Relaxed structures from a DFT study of interstitial H in amorphous SnO2

They can include metastable forms and reference structures, such as a clean host or a free molecule. Learned potentials proposed many of the starting structures, and made any amorphous part.

A periodic cell (1 H, 104 O and 52 Sn atoms, charge +1), relaxed in r2SCAN:
157
Lattice="12.7129 0 0 0 12.7129 0 0 0 12.7129" pbc="T T T"
O 11.137 11.956 0.04
O 3.116 5.006 0.065
O 11.17 7.044 0.225
O 3.454 8.24 0.402
O 11.089 2.27 0.487
O 8.675 8.447 0.483
Sn 9.918 0.708 0.591
Sn 0.977 5.229 0.56
O 0.491 8.746 0.743
O 8.396 11.647 0.744
Sn 12.362 10.62 0.798
O 3.715 11.129 0.894
Sn 3.592 3.183 0.95
O 5.917 9.708 1.03
O 8.102 1.549 1.121
O 1.521 3.373 1.082
Sn 7.744 3.505 1.309
O 0.57 0.619 1.468
O 5.636 3.21 1.499
O 6.473 6.598 1.476
Sn 2.292 12.446 1.455
Sn 12.582 2.457 1.74
Sn 10.143 8.067 1.792
O 9.35 6.127 1.892
Sn 2.047 8.366 1.881
O 12.174 4.573 1.995
O 1.762 6.356 2.145
O 10.981 9.942 2.198
O 3.256 1.525 2.256
O 1.098 10.82 2.27
O 9.542 3.446 2.514
Sn 4.83 10.66 2.547
Sn 7.836 12.457 2.493
O 9.953 0.151 2.622
O 5.901 12.33 2.595
O 3.699 4.542 2.724
O 7.233 4.486 3.042
O 3.552 9.071 3.028
Sn 7.672 6.559 3.061
O 8.555 8.407 3.141
H 0.724 11.137 3.139
Sn 10.645 5.182 3.186
O 11.354 7.111 3.238
O 3.247 11.866 3.316
Sn 5.387 3.887 3.506
O 12.556 2.359 3.666
O 1.145 8.506 3.695
O 8.556 10.971 3.79
Sn 10.613 11.15 3.885
O 7.814 1.107 3.954
Sn 2.285 5.408 3.963
Sn 3.69 0.853 4.187
Sn 9.379 2.412 4.178
O 12.412 11.948 4.166
O 5.689 10.096 4.278
O 5.224 2.128 4.399
O 6.489 7.519 4.422
O 9.037 5.956 4.478
Sn 7.55 9.395 4.622
O 10.661 3.929 4.844
O 0.591 5.833 4.856
Sn 12.433 7.649 4.875
Sn 2.698 8.813 4.933
O 2.82 3.826 5.041
O 3.448 6.886 4.951
O 11.318 9.358 4.999
Sn 12.675 1.003 5.056
O 10.556 1.201 5.195
O 5.675 4.777 5.289
O 2.048 1.209 5.359
O 7.936 2.923 5.513
Sn 6.671 1.206 5.659
O 5.03 12.679 5.658
O 3.14 10.475 5.782
Sn 5.341 6.714 5.897
O 8.83 8.61 5.982
O 10.133 11.37 5.979
O 1.146 8.484 6.242
Sn 5.039 10.685 6.208
O 12.659 2.727 6.39
Sn 9.07 6.649 6.362
O 11.174 6.81 6.382
O 7.045 10.623 6.35
Sn 1.93 3.013 6.586
O 5.192 8.579 6.678
O 8.086 0.293 6.769
Sn 10.996 3.806 6.84
Sn 7.187 4.221 6.805
O 7.145 6.243 6.758
Sn 10.435 9.583 6.806
O 12.214 0.182 7.005
Sn 10.126 0.414 6.989
O 9.24 4.784 7.12
O 6.052 2.409 7.18
O 4.5 5.882 7.588
O 1.78 4.589 7.705
O 9.955 2.311 7.751
O 11.831 8.966 8.095
Sn 7.849 11.348 8.095
O 2.029 1.818 8.202
Sn 2.574 6.249 8.195
O 3.057 8.242 8.196
Sn 1.193 9.145 8.219
O 9.472 7.372 8.337
O 4.589 10.689 8.254
O 11.789 4.795 8.421
Sn 11.52 6.872 8.428
O 9.332 10.047 8.383
O 1.533 11.129 8.504
O 0.799 7.088 8.601
Sn 0.484 0.496 8.717
O 6.864 4.259 8.777
Sn 5.009 8.695 8.767
O 9.627 12.591 8.883
O 6.846 9.716 8.997
O 6.628 12.635 8.966
O 6.351 7.198 9.131
Sn 6.107 2.189 9.185
Sn 5.41 5.403 9.523
O 4.474 0.993 9.647
O 11.846 1.865 9.557
Sn 8.159 8.326 9.7
Sn 9.648 1.91 9.809
O 4.598 3.47 9.758
Sn 5.046 11.829 9.863
O 12.209 11.764 9.92
O 3.453 5.934 9.952
O 7.744 2.175 10.224
Sn 12.326 3.722 10.173
O 1.677 0.51 10.348
Sn 2.917 2.205 10.265
O 1.075 9.163 10.34
O 11.408 6.82 10.406
O 1.513 3.586 10.541
O 10.267 3.807 10.506
Sn 1.459 11.176 10.593
O 4.276 8.452 10.72
O 3.469 11.03 10.832
Sn 10.502 11.384 10.834
O 8.705 6.676 10.943
O 8.868 10.223 10.877
O 9.674 0.554 11.296
O 6.889 8.493 11.422
O 5.581 5.91 11.539
O 5.979 11.057 11.476
Sn 12.562 8.017 11.6
Sn 10.235 5.55 11.744
Sn 3.585 6.687 11.789
O 11.504 9.725 11.78
O 1.394 6.72 11.94
O 12.152 4.703 11.964
O 3.505 1.925 12.161
Sn 4.48 9.841 12.205
Sn 7.281 6.755 12.424
Sn 7.617 10.071 12.52
O 1.278 11.347 12.541
O 8.34 4.768 12.591

A periodic cell (1 H, 104 O and 52 Sn atoms, charge +1), relaxed in HSE06:
157
Lattice="12.7129 0 0 0 12.7129 0 0 0 12.7129" pbc="T T T"
O 3.123 5.017 0.084
O 11.118 11.934 0.064
O 11.155 7.047 0.219
O 3.456 8.232 0.392
O 11.078 2.259 0.539
O 8.671 8.454 0.497
Sn 9.916 0.702 0.599
Sn 0.977 5.23 0.57
O 8.363 11.651 0.735
O 0.512 8.749 0.754
Sn 12.367 10.608 0.795
O 3.714 11.138 0.889
Sn 3.593 3.187 0.962
O 5.903 9.718 1
O 8.117 1.558 1.139
O 1.527 3.396 1.103
Sn 7.744 3.503 1.325
O 0.62 0.67 1.382
O 5.634 3.216 1.513
O 6.497 6.613 1.478
Sn 2.29 12.437 1.464
Sn 12.595 2.462 1.74
Sn 10.134 8.062 1.798
O 9.354 6.132 1.91
Sn 2.059 8.325 1.873
O 12.165 4.575 1.995
O 1.773 6.337 2.157
O 10.986 9.923 2.197
O 3.265 1.523 2.257
O 1.051 10.889 2.281
O 9.518 3.458 2.549
Sn 4.837 10.659 2.536
Sn 7.853 12.444 2.504
O 9.946 0.106 2.61
O 5.929 12.302 2.598
O 3.703 4.532 2.754
O 7.212 4.498 3.036
O 3.532 9.088 3.008
Sn 7.676 6.558 3.068
O 8.553 8.397 3.148
H 0.659 11.226 3.134
Sn 10.641 5.182 3.189
O 11.343 7.104 3.253
O 3.267 11.876 3.305
Sn 5.388 3.879 3.519
O 12.543 2.33 3.653
O 1.147 8.501 3.678
O 8.565 10.951 3.791
Sn 10.616 11.14 3.875
O 7.829 1.1 3.967
Sn 2.304 5.418 3.985
Sn 3.683 0.856 4.187
Sn 9.367 2.433 4.206
O 12.389 11.978 4.161
O 5.693 10.075 4.263
O 5.219 2.122 4.404
O 6.501 7.509 4.437
O 9.032 5.957 4.482
Sn 7.553 9.385 4.619
O 10.659 3.943 4.855
O 0.617 5.865 4.857
O 3.464 6.906 4.936
Sn 12.436 7.657 4.873
Sn 2.688 8.817 4.911
O 11.324 9.36 4.996
Sn 12.662 1.016 5.069
O 2.802 3.841 5.067
O 10.548 1.228 5.209
O 2.041 1.225 5.343
O 5.67 4.777 5.298
O 7.915 2.928 5.513
O 5.04 12.665 5.642
Sn 6.672 1.194 5.658
O 3.162 10.456 5.766
Sn 5.343 6.715 5.906
O 8.844 8.609 5.975
O 10.166 11.385 5.957
O 1.151 8.503 6.228
Sn 5.046 10.669 6.195
O 7.039 10.603 6.341
O 12.654 2.751 6.377
Sn 9.07 6.652 6.359
O 11.165 6.82 6.389
Sn 1.913 3.022 6.596
O 5.185 8.569 6.689
O 8.084 0.268 6.755
Sn 10.986 3.809 6.848
Sn 7.182 4.224 6.804
O 7.148 6.238 6.752
Sn 10.437 9.6 6.789
O 12.21 0.215 7.017
Sn 10.117 0.414 6.988
O 9.232 4.788 7.11
O 6.073 2.392 7.183
O 4.49 5.897 7.597
O 9.962 2.315 7.748
O 1.8 4.597 7.708
O 11.827 8.957 8.066
Sn 7.838 11.331 8.082
O 2.016 1.816 8.193
Sn 2.573 6.251 8.215
O 3.05 8.236 8.22
Sn 1.185 9.134 8.214
O 4.617 10.674 8.25
O 9.459 7.383 8.348
O 9.357 10.104 8.35
O 11.775 4.8 8.425
Sn 11.513 6.883 8.427
O 1.502 11.105 8.511
O 0.792 7.088 8.57
Sn 0.472 0.505 8.731
O 6.837 4.26 8.762
Sn 5.01 8.687 8.768
O 9.633 12.632 8.88
O 6.875 9.671 8.969
O 6.623 12.603 8.957
O 6.334 7.182 9.138
Sn 6.103 2.191 9.178
Sn 5.397 5.395 9.523
O 11.848 1.876 9.555
O 4.489 0.992 9.663
O 4.593 3.463 9.739
Sn 8.135 8.278 9.704
Sn 9.653 1.895 9.801
Sn 5.037 11.824 9.853
O 12.204 11.78 9.945
O 3.454 5.936 9.966
O 7.749 2.168 10.182
Sn 12.319 3.725 10.17
O 1.694 0.495 10.325
Sn 2.917 2.201 10.265
O 1.051 9.155 10.334
O 11.419 6.824 10.403
O 1.498 3.559 10.517
O 10.274 3.797 10.52
Sn 1.448 11.164 10.589
O 4.297 8.449 10.727
O 3.462 11.019 10.817
O 8.886 10.223 10.878
Sn 10.506 11.384 10.859
O 8.713 6.657 10.959
O 9.7 0.561 11.304
O 6.922 8.475 11.419
O 5.971 11.025 11.44
O 5.588 5.913 11.535
Sn 12.562 8.014 11.612
Sn 10.246 5.547 11.742
Sn 3.602 6.68 11.799
O 11.518 9.721 11.791
O 12.158 4.709 11.958
O 1.389 6.722 11.969
O 3.517 1.974 12.15
Sn 4.469 9.848 12.197
Sn 7.293 6.746 12.432
Sn 7.621 10.067 12.505
O 1.274 11.329 12.533
O 8.351 4.767 12.622

A periodic cell (1 H, 104 O and 52 Sn atoms, charge -1), relaxed in r2SCAN:
157
Lattice="12.7129 0 0 0 12.7129 0 0 0 12.7129" pbc="T T T"
O 3.115 5.039 0.126
O 11.087 11.866 0.115
O 11.124 6.997 0.208
O 11.294 2.099 0.424
O 3.462 8.141 0.389
O 8.677 8.424 0.448
H 3.084 0.619 0.496
Sn 9.938 0.699 0.622
Sn 0.972 5.26 0.606
O 0.46 8.621 0.655
O 8.405 11.633 0.736
Sn 3.644 3.197 0.776
Sn 12.305 10.461 0.807
O 1.532 3.336 0.971
O 5.963 9.676 1.042
O 3.542 10.691 0.961
O 8.131 1.571 1.107
O 5.641 3.346 1.329
Sn 7.696 3.527 1.32
O 6.466 6.59 1.42
Sn 2.157 12.234 1.412
Sn 12.64 2.448 1.789
Sn 10.082 8.002 1.797
O 9.303 6.081 1.896
Sn 2.05 8.608 1.861
O 12.229 4.522 2.083
O 1.671 6.476 2.107
O 1.141 10.596 2.138
O 10.932 9.851 2.22
O 0.916 0.809 2.326
O 5.912 12.312 2.45
O 9.497 3.467 2.473
Sn 4.835 10.641 2.529
Sn 7.848 12.408 2.488
O 9.938 0.14 2.637
O 3.619 2.442 2.675
O 3.974 5.262 2.873
O 7.109 4.448 3.058
Sn 7.583 6.489 3.054
O 8.489 8.351 3.122
O 3.579 9.068 3.128
Sn 10.598 5.146 3.193
O 11.318 7.063 3.234
O 3.352 12.046 3.18
O 11.75 2.143 3.517
Sn 5.18 3.842 3.455
O 1.159 8.461 3.715
O 8.575 10.921 3.806
O 7.876 1.046 3.937
Sn 2.341 5.609 3.935
Sn 10.62 11.048 3.943
Sn 3.73 0.985 4.143
Sn 9.571 2.265 4.053
O 5.733 10.162 4.264
O 12.357 11.854 4.273
O 6.426 7.514 4.392
O 5.345 2.139 4.49
O 8.98 5.935 4.463
Sn 7.532 9.35 4.621
Sn 12.421 7.637 4.85
Sn 12.618 0.973 4.91
O 2.785 3.91 4.939
O 10.609 3.961 4.862
O 0.63 5.864 4.886
Sn 2.646 8.889 4.983
O 11.236 9.283 5.007
O 1.988 1.291 5.218
O 3.364 6.982 5.175
O 10.518 1.128 5.336
O 5.651 4.733 5.302
O 8.08 2.845 5.505
Sn 6.774 1.179 5.642
O 5.076 12.684 5.634
O 3.151 10.567 5.759
Sn 5.324 6.69 5.874
O 8.78 8.548 5.986
O 10.104 11.269 6.081
O 12.634 2.726 6.216
Sn 5.05 10.717 6.201
O 1.058 8.598 6.251
Sn 9.053 6.587 6.351
O 11.155 6.821 6.363
O 7.051 10.595 6.375
Sn 1.888 3.053 6.466
Sn 7.176 4.163 6.699
O 7.134 6.21 6.731
O 5.207 8.591 6.664
O 8.104 0.242 6.843
Sn 10.937 3.714 6.826
Sn 10.383 9.467 6.852
O 12.228 0.185 7.023
Sn 10.151 0.317 7.075
O 9.232 4.744 7.142
O 6.112 2.354 7.157
O 4.507 5.908 7.587
O 1.804 4.576 7.66
O 9.957 2.238 7.82
O 1.997 1.846 8.103
Sn 2.576 6.248 8.148
Sn 7.826 11.316 8.136
O 3.027 8.248 8.161
O 11.788 8.922 8.158
Sn 1.151 9.135 8.232
O 9.477 7.324 8.31
O 4.563 10.703 8.255
O 11.791 4.721 8.385
Sn 11.511 6.795 8.399
O 9.241 9.92 8.421
O 1.521 11.113 8.509
O 0.787 7.058 8.566
Sn 0.484 0.5 8.706
O 6.884 4.244 8.708
Sn 4.991 8.696 8.729
O 6.785 9.733 9.048
O 9.622 12.49 8.954
Sn 6.129 2.171 9.144
O 6.362 7.211 9.096
O 6.645 12.61 9.053
O 4.459 0.975 9.521
O 4.584 3.474 9.548
Sn 5.431 5.395 9.45
O 11.856 1.856 9.596
Sn 8.144 8.332 9.67
Sn 9.646 1.899 9.849
O 3.45 5.901 9.911
Sn 5.013 11.822 9.887
O 12.203 11.769 9.929
Sn 2.928 2.251 10.082
O 7.737 2.173 10.237
Sn 12.319 3.719 10.204
O 1.722 0.526 10.288
O 1.064 9.15 10.339
O 11.409 6.722 10.379
O 1.517 3.597 10.481
O 10.257 3.798 10.515
Sn 1.449 11.181 10.586
O 4.247 8.425 10.668
O 8.695 6.682 10.904
O 8.84 10.248 10.886
O 3.445 11.019 10.889
Sn 10.504 11.368 10.865
O 9.707 0.555 11.33
O 6.859 8.489 11.416
O 5.572 5.878 11.474
Sn 12.546 7.951 11.548
O 5.939 11.051 11.513
Sn 10.202 5.526 11.749
Sn 3.55 6.651 11.747
O 11.453 9.654 11.737
O 1.368 6.625 11.828
O 3.751 2.127 11.894
O 12.127 4.662 12.017
Sn 4.511 9.734 12.203
Sn 7.262 6.732 12.376
Sn 7.616 10.056 12.525
O 1.035 11.471 12.477
O 8.339 4.762 12.564

A periodic cell (1 H, 104 O and 52 Sn atoms, charge -1), relaxed in HSE06:
157
Lattice="12.7129 0 0 0 12.7129 0 0 0 12.7129" pbc="T T T"
O 3.113 5.054 0.13
O 11.085 11.86 0.118
O 11.104 7.001 0.201
O 3.434 8.165 0.374
H 3.08 0.613 0.465
O 11.29 2.095 0.465
O 8.676 8.438 0.463
Sn 9.945 0.695 0.629
Sn 0.963 5.271 0.621
O 0.449 8.615 0.66
O 8.385 11.638 0.728
Sn 3.643 3.227 0.8
Sn 12.312 10.459 0.794
O 3.574 10.726 0.949
O 1.531 3.372 1.018
O 5.958 9.682 1.005
O 8.16 1.585 1.123
O 5.649 3.348 1.336
Sn 7.704 3.528 1.33
O 6.496 6.601 1.42
Sn 2.162 12.239 1.39
Sn 12.642 2.453 1.808
Sn 10.079 8.002 1.8
O 9.311 6.089 1.916
Sn 2.034 8.603 1.86
O 12.208 4.53 2.083
O 1.68 6.474 2.117
O 1.153 10.596 2.104
O 10.948 9.841 2.216
O 0.912 0.807 2.275
O 9.486 3.479 2.512
Sn 4.846 10.642 2.517
O 5.959 12.275 2.469
Sn 7.882 12.388 2.505
O 9.949 0.092 2.624
O 3.638 2.431 2.673
O 3.956 5.205 2.869
O 7.101 4.457 3.051
Sn 7.593 6.49 3.06
O 8.492 8.344 3.127
O 3.561 9.089 3.106
Sn 10.598 5.154 3.206
O 3.374 12.07 3.156
O 11.309 7.067 3.251
O 11.766 2.147 3.537
Sn 5.193 3.829 3.459
O 1.154 8.475 3.712
O 8.598 10.9 3.812
O 7.9 1.039 3.948
Sn 2.351 5.604 3.943
Sn 10.638 11.042 3.931
Sn 3.711 0.992 4.143
Sn 9.555 2.3 4.092
O 5.738 10.131 4.25
O 12.345 11.887 4.28
O 6.447 7.499 4.41
O 5.332 2.13 4.498
O 8.981 5.935 4.469
Sn 7.54 9.34 4.618
Sn 12.598 0.987 4.945
O 10.613 3.972 4.88
O 0.646 5.891 4.874
Sn 12.425 7.644 4.853
O 2.755 3.909 4.952
Sn 2.65 8.88 4.962
O 11.254 9.292 5.013
O 3.393 6.99 5.131
O 1.974 1.303 5.214
O 5.645 4.731 5.309
O 10.509 1.161 5.355
O 8.054 2.851 5.504
Sn 6.769 1.169 5.637
O 5.089 12.667 5.623
O 3.174 10.54 5.74
Sn 5.327 6.686 5.884
O 8.801 8.543 5.974
O 10.134 11.282 6.072
O 12.625 2.741 6.235
O 1.081 8.586 6.245
Sn 5.06 10.701 6.186
Sn 9.053 6.586 6.351
O 11.149 6.819 6.37
O 7.049 10.568 6.366
Sn 1.871 3.062 6.478
Sn 7.164 4.164 6.703
O 7.137 6.2 6.726
O 5.194 8.576 6.672
O 8.099 0.216 6.821
Sn 10.927 3.718 6.844
Sn 10.383 9.484 6.839
O 12.216 0.215 7.04
Sn 10.136 0.319 7.076
O 9.221 4.743 7.133
O 6.128 2.341 7.16
O 1.808 4.597 7.644
O 4.494 5.914 7.596
O 9.959 2.24 7.826
O 1.99 1.853 8.103
O 11.785 8.912 8.123
Sn 7.817 11.3 8.123
Sn 2.572 6.247 8.178
O 3.024 8.236 8.193
Sn 1.147 9.12 8.224
O 4.583 10.687 8.245
O 9.463 7.323 8.319
O 11.77 4.729 8.398
Sn 11.504 6.806 8.399
O 9.245 9.937 8.4
O 0.778 7.057 8.55
O 1.495 11.085 8.507
Sn 0.467 0.522 8.719
O 6.849 4.244 8.698
Sn 4.992 8.688 8.73
O 9.615 12.514 8.95
O 6.803 9.698 9.019
O 6.627 12.584 9.02
Sn 6.116 2.175 9.139
O 6.347 7.197 9.098
Sn 5.417 5.394 9.459
O 4.474 0.979 9.567
O 11.851 1.868 9.598
O 4.576 3.467 9.556
Sn 8.134 8.306 9.661
Sn 9.643 1.888 9.846
O 3.449 5.906 9.931
Sn 5.005 11.814 9.869
O 12.196 11.784 9.935
Sn 2.923 2.247 10.099
O 7.734 2.158 10.198
Sn 12.304 3.723 10.209
O 1.729 0.513 10.264
O 1.04 9.142 10.329
O 11.409 6.735 10.376
O 1.496 3.574 10.454
O 10.255 3.787 10.532
Sn 1.439 11.167 10.566
O 4.275 8.423 10.681
O 8.7 6.668 10.915
O 8.858 10.258 10.886
O 3.437 11.008 10.86
Sn 10.51 11.375 10.88
O 9.73 0.565 11.335
O 6.905 8.481 11.398
O 5.574 5.894 11.474
O 5.935 11.028 11.472
Sn 12.539 7.951 11.553
Sn 10.205 5.527 11.748
O 11.466 9.659 11.737
Sn 3.552 6.662 11.76
O 3.708 2.163 11.92
O 1.359 6.629 11.851
O 12.126 4.676 12.01
Sn 4.5 9.752 12.194
Sn 7.271 6.736 12.377
Sn 7.622 10.058 12.509
O 1.039 11.453 12.455
O 8.355 4.767 12.593

A periodic cell (104 O and 52 Sn atoms), relaxed in r2SCAN:
156
Lattice="12.7129 0 0 0 12.7129 0 0 0 12.7129" pbc="T T T"
O 3.108 5.088 0.063
O 11.119 11.92 0.123
O 11.102 7.02 0.213
O 11.312 2.149 0.432
O 3.382 8.3 0.379
O 8.669 8.457 0.474
Sn 9.959 0.747 0.643
Sn 0.956 5.323 0.589
O 0.391 8.616 0.678
Sn 12.271 10.467 0.799
O 8.419 11.648 0.771
Sn 3.645 3.31 0.882
O 3.712 11.094 0.876
O 5.925 9.713 1.038
O 8.141 1.593 1.121
O 1.573 3.5 1.166
O 5.665 3.375 1.333
Sn 7.716 3.549 1.328
O 6.461 6.624 1.458
Sn 2.124 12.111 1.505
Sn 12.656 2.532 1.784
Sn 10.08 8.021 1.82
O 9.295 6.104 1.923
Sn 1.977 8.545 1.887
O 1.118 0.926 2.011
O 12.173 4.585 2.061
O 1.693 6.484 2.11
O 10.926 9.884 2.236
O 1.111 10.526 2.166
O 9.522 3.467 2.493
Sn 4.86 10.696 2.542
O 5.941 12.352 2.54
Sn 7.877 12.438 2.519
O 9.955 0.216 2.664
O 3.698 2.368 2.7
O 3.894 5.085 2.769
O 7.136 4.456 3.076
Sn 7.588 6.508 3.086
O 8.494 8.373 3.142
O 3.533 9.171 3.058
Sn 10.591 5.17 3.218
O 3.331 12.081 3.203
O 11.316 7.092 3.264
O 11.924 2.131 3.542
Sn 5.225 3.822 3.48
O 1.164 8.447 3.746
O 8.614 10.951 3.828
Sn 2.346 5.563 3.937
O 7.877 1.069 3.976
Sn 10.666 11.073 3.97
Sn 9.561 2.276 4.075
Sn 3.748 1.003 4.204
O 12.402 11.939 4.202
O 5.726 10.149 4.271
O 6.448 7.533 4.431
O 8.987 5.943 4.493
O 5.355 2.166 4.577
Sn 7.549 9.381 4.632
O 10.634 3.942 4.864
O 0.636 5.847 4.874
Sn 12.432 7.63 4.885
Sn 12.631 0.998 5.034
O 2.821 3.912 4.995
Sn 2.675 8.889 4.969
O 11.289 9.316 5.037
O 3.42 6.985 5.07
O 2.002 1.303 5.266
O 5.665 4.764 5.298
O 10.542 1.171 5.357
O 8.082 2.861 5.548
Sn 6.78 1.195 5.69
O 3.156 10.572 5.745
O 5.077 12.69 5.657
Sn 5.333 6.704 5.902
O 8.809 8.575 5.99
O 10.159 11.312 6.085
Sn 5.054 10.72 6.208
O 12.653 2.751 6.29
O 1.109 8.561 6.269
Sn 9.053 6.614 6.375
O 11.167 6.811 6.378
O 7.056 10.606 6.379
Sn 1.916 3.072 6.53
Sn 7.177 4.182 6.733
O 5.188 8.603 6.678
Sn 10.942 3.744 6.843
O 7.136 6.225 6.765
O 8.125 0.242 6.851
Sn 10.397 9.504 6.864
O 12.241 0.201 7.051
Sn 10.155 0.35 7.101
O 6.112 2.371 7.212
O 9.235 4.767 7.163
O 4.497 5.908 7.603
O 1.775 4.616 7.69
O 9.962 2.265 7.839
Sn 7.826 11.332 8.148
O 2.027 1.87 8.164
Sn 2.573 6.272 8.184
O 3.036 8.27 8.195
O 11.804 8.943 8.154
Sn 1.164 9.161 8.238
O 9.482 7.359 8.323
O 4.568 10.723 8.257
O 11.79 4.751 8.407
Sn 11.518 6.821 8.412
O 9.26 9.965 8.431
O 1.525 11.139 8.518
O 0.79 7.09 8.612
Sn 0.51 0.547 8.734
O 6.852 4.269 8.74
Sn 4.993 8.718 8.746
O 6.795 9.748 9.048
O 9.636 12.526 8.982
O 6.634 12.644 9.024
O 6.354 7.233 9.115
Sn 6.132 2.218 9.206
Sn 5.423 5.428 9.508
O 11.871 1.889 9.606
O 4.483 1.022 9.662
Sn 8.144 8.347 9.689
O 4.611 3.496 9.773
Sn 9.658 1.937 9.87
O 3.455 5.953 9.939
Sn 5.024 11.849 9.88
O 12.218 11.811 9.955
Sn 12.336 3.751 10.207
O 1.722 0.538 10.336
Sn 2.938 2.247 10.265
O 7.752 2.197 10.272
O 11.39 6.756 10.389
O 1.06 9.185 10.354
O 1.529 3.618 10.54
O 10.27 3.826 10.534
Sn 1.446 11.202 10.595
O 4.263 8.471 10.698
O 8.684 6.705 10.922
O 8.843 10.292 10.897
O 3.446 11.041 10.862
Sn 10.498 11.423 10.86
O 9.717 0.597 11.356
O 6.871 8.528 11.429
O 5.569 5.952 11.518
Sn 12.525 7.985 11.54
O 5.958 11.089 11.5
O 11.45 9.701 11.729
Sn 10.195 5.547 11.759
O 1.369 6.697 11.837
Sn 3.552 6.741 11.763
O 12.142 4.7 12.014
O 3.494 1.986 12.173
Sn 4.501 9.826 12.2
Sn 7.268 6.78 12.415
Sn 7.62 10.094 12.531
O 1.099 11.466 12.524
O 8.345 4.793 12.582

A periodic cell (1 H, 104 O and 52 Sn atoms, charge +1), relaxed in r2SCAN:
157
Lattice="12.7129 0 0 0 12.7129 0 0 0 12.7129" pbc="T T T"
O 3.1 5.02 0.074
O 11.224 11.982 0.074
O 11.112 7.03 0.205
H 0.293 0.477 0.367
O 3.388 8.294 0.385
O 11.106 2.214 0.465
O 8.658 8.445 0.481
Sn 9.89 0.67 0.604
Sn 1.001 5.297 0.56
O 0.395 8.622 0.716
Sn 12.37 10.522 0.805
O 8.426 11.639 0.758
O 3.774 11.133 0.895
Sn 3.541 3.166 0.968
O 5.939 9.68 1.026
O 8.084 1.542 1.121
O 1.474 3.42 1.107
O 0.624 0.734 1.246
Sn 7.703 3.489 1.311
O 5.593 3.171 1.524
O 6.439 6.603 1.479
Sn 2.276 12.272 1.569
Sn 12.488 2.614 1.77
Sn 10.118 8.058 1.791
O 9.309 6.128 1.905
Sn 1.993 8.554 1.889
O 12.12 4.639 2.023
O 1.759 6.437 2.126
O 1.207 10.62 2.142
O 10.955 9.93 2.192
O 3.15 1.433 2.265
O 9.531 3.442 2.511
Sn 7.849 12.435 2.521
O 9.943 0.18 2.632
Sn 4.87 10.616 2.555
O 5.918 12.299 2.589
O 3.665 4.519 2.709
O 7.199 4.478 3.038
Sn 7.63 6.561 3.066
O 8.527 8.403 3.141
O 3.585 9.052 3.052
Sn 10.587 5.215 3.224
O 11.311 7.131 3.26
O 3.28 11.801 3.374
Sn 5.35 3.879 3.518
O 0.027 2.312 3.635
O 1.152 8.474 3.725
O 8.596 10.965 3.805
Sn 2.262 5.454 3.93
Sn 10.666 11.145 3.889
O 7.791 1.099 3.968
O 12.404 12.033 4.093
Sn 3.667 0.825 4.207
Sn 9.344 2.411 4.177
O 5.717 10.101 4.3
O 5.192 2.114 4.402
O 6.478 7.522 4.44
O 8.996 5.947 4.493
Sn 7.57 9.399 4.638
O 10.672 3.912 4.825
O 0.563 5.827 4.844
Sn 12.429 7.652 4.883
Sn 2.696 8.825 4.941
O 2.81 3.873 5.029
O 3.438 6.891 4.966
O 11.337 9.376 5.014
Sn 12.675 1.005 5.079
O 10.557 1.251 5.209
O 5.666 4.776 5.292
O 2.056 1.211 5.395
O 7.913 2.926 5.514
Sn 6.653 1.204 5.673
O 5.025 12.67 5.675
O 3.148 10.46 5.833
Sn 5.325 6.713 5.905
O 8.85 8.612 5.988
O 10.152 11.389 5.984
Sn 5.051 10.678 6.226
O 1.146 8.475 6.258
O 12.663 2.739 6.376
Sn 9.057 6.653 6.378
O 11.162 6.801 6.378
O 7.059 10.627 6.368
Sn 1.935 3.041 6.571
O 5.205 8.578 6.695
O 8.08 0.302 6.778
Sn 10.991 3.804 6.831
Sn 7.175 4.223 6.812
O 7.133 6.243 6.766
Sn 10.443 9.604 6.815
O 12.208 0.197 7.02
Sn 10.116 0.428 6.99
O 9.233 4.779 7.109
O 6.043 2.412 7.191
O 4.496 5.878 7.598
O 1.764 4.605 7.704
O 9.958 2.319 7.763
O 11.829 8.959 8.099
Sn 7.856 11.353 8.116
O 2.025 1.849 8.202
Sn 2.571 6.254 8.207
O 3.058 8.244 8.209
Sn 1.194 9.146 8.218
O 9.465 7.367 8.344
O 4.601 10.691 8.273
O 11.778 4.79 8.418
Sn 11.519 6.865 8.417
O 9.346 10.06 8.394
O 1.538 11.133 8.496
O 0.794 7.091 8.619
Sn 0.482 0.528 8.723
O 6.867 4.261 8.788
Sn 5.013 8.696 8.776
O 9.626 12.607 8.888
O 6.857 9.711 9.001
O 6.632 12.641 8.983
O 6.351 7.196 9.137
Sn 6.115 2.194 9.197
Sn 5.407 5.406 9.534
O 11.845 1.88 9.584
O 4.476 1.003 9.655
O 4.599 3.478 9.748
Sn 8.15 8.308 9.705
Sn 9.655 1.903 9.82
Sn 5.045 11.84 9.877
O 12.212 11.78 9.912
O 3.455 5.938 9.961
O 7.751 2.174 10.243
Sn 12.321 3.748 10.187
O 1.679 0.531 10.346
Sn 2.918 2.233 10.253
O 1.06 9.174 10.337
O 11.388 6.786 10.393
O 1.508 3.605 10.541
O 10.261 3.808 10.526
Sn 1.469 11.184 10.571
O 4.281 8.451 10.722
O 3.472 11.032 10.842
Sn 10.523 11.378 10.847
O 8.683 6.661 10.947
O 8.869 10.245 10.881
O 9.69 0.535 11.31
O 6.888 8.497 11.419
O 5.985 11.061 11.483
O 5.566 5.919 11.55
Sn 12.537 7.995 11.557
Sn 10.209 5.535 11.758
Sn 3.564 6.706 11.798
O 11.48 9.717 11.764
O 1.385 6.706 11.855
O 12.146 4.696 12.003
O 3.511 1.973 12.143
Sn 4.491 9.834 12.206
Sn 7.263 6.759 12.432
Sn 7.623 10.076 12.513
O 1.22 11.42 12.501
O 8.309 4.759 12.602
